Simulation summary

Q: What does MACE-MPA-0 (machine-learned potential) give for CuAu-ordered AsGa2Sb in #115 (biaxial ε∥ = -1.6%, (110) plane)?
A: The average volume per atom is 26.3 Å³/atom.

Q: What does revTPSS give for hafnium zirconium titanium oxide (Hf2ZrTiO8) in #121?
A: The average volume per atom is 10.9 Å³/atom.